Rb2LiMoF6 (space group Fm-3m) by r2SCAN+U shifted to the HSE06 gap => static refractive index n(0) 1.57, optical permittivity ε_opt 2.48, 589 nm refractive index 1.59, constringence 64, photon energy hν at the 1 per micron onset of direct absorption 4.64 eV, calculated energy difference ΔE (absorption onset minus band gap) 0.16 eV
Sc5Ru4Ir (space group P4/mmm) by r²SCAN => mean Bader atomic volume of scandium 9.9 Å3, mean Bader atomic volume of ruthenium 22.5 Å3, mean Bader atomic volume of iridium 23.9 Å3
NiPd5 (space group P4/mmm) by r²SCAN => Ni 3d partial density of states at the Fermi level per eV per Ni atom 1.01, Pd 4d partial density of states at the Fermi level per eV per Pd atom 1.04
Ag2CrCl6 (space group P-1) by r2SCAN+U+rVV10 => Ag 4d partial density of states at the Fermi level per eV per Ag atom 0.50, Cr 3d partial density of states at the Fermi level per eV per Cr atom 0.028, Cl 3p partial density of states at the Fermi level per eV per Cl atom 0.24
LiIrSb (space group P4/nmm) by r²SCAN => Ir 5d partial density of states at the Fermi level per eV per Ir atom 0.50, Sb 5s partial density of states at the Fermi level per eV per Sb atom 0.031, Sb 5p partial density of states at the Fermi level per eV per Sb atom 0.58
In2Zr3Te6 (space group C2/m) by r2SCAN+rVV10 => ρλ figure of merit along the worst transport axis 182 ×10⁻¹⁶ Ω m²
RbKAgBr3 (space group P21/m) by r2SCAN+rVV10 => cell volume per atom 34.9 Å³ per atom
tricobalt tetrasulfide (Co3S4) (space group C2/m) by r²SCAN => hole effective mass mh* at 27° from the (001) normal 0.30 mₑ, hole effective mass along the b axis 0.35 mₑ, mh* at 8° from [10−1] 0.44 mₑ
KBi(NH3) (space group Cm) by r²SCAN => cell volume per atom 18.4 Å³ per atom
Sr3Ta2O7 (space group I4/mmm) by r²SCAN => ρλ figure of merit along the worst transport axis 298 ×10⁻¹⁶ Ω m²
KMnCmWO6 (space group P21) by r2SCAN+U => me*[010] 0.95 mₑ, electron mass parallel to the a-axis 1.3 mₑ
UPuNiPt (space group F-43m) by r²SCAN => U 6d partial density of states at the Fermi level per eV per U atom 0.23, U 5f partial density of states at the Fermi level per eV per U atom 1.04, Pu 6d partial density of states at the Fermi level per eV per Pu atom 0.26, Pu 5f partial density of states at the Fermi level per eV per Pu atom 1.43, Ni 3d partial density of states at the Fermi level per eV per Ni atom 0.18, Pt 5d partial density of states at the Fermi level per eV per Pt atom 0.13
ZrCu2Si2 (space group I4/mmm) by r²SCAN => elastic constant C11 242 GPa, elastic constant C12 101 GPa, elastic constant C13 114 GPa, elastic constant C33 255 GPa, elastic constant C44 82.3 GPa, elastic constant C66 83.4 GPa
USe2Br2 (space group C2/m) by r2SCAN+rVV10 => energy above the convex hull 0.0 meV atom⁻¹, cohesive energy per atom 4.19 eV per atom, D_calc 5.99 g/cm3, ΔHf (incl. SOC) -1.310 eV per atom
Ba2Mg4Sn3Sb (space group P-4m2) by r²SCAN => unscreened Drude plasma frequency ħω_p 4.09 eV, minimum unscreened ħω_p over polarizations 0.45 eV, first (lowest) plasmon energy 11.11 eV, percentage of solar radiation absorbed by an opaque slab 50 %, light transmittance τv of a 10 nm layer 21 %, bandwidth of hyperbolic dispersion 0.83 eV
La2SiAt2 (space group P-3m1) by r2SCAN+rVV10 => formation enthalpy -1.23 eV per atom